Computed values

Task: estimate the v2-sregTM result for Nb3Ru (P4/mmm).
Answer: electronic density of states near the Fermi level (within about 0.2 eV) 0.547 states/eV per atom and ⟨vF⟩ 5.495 10⁵ m/s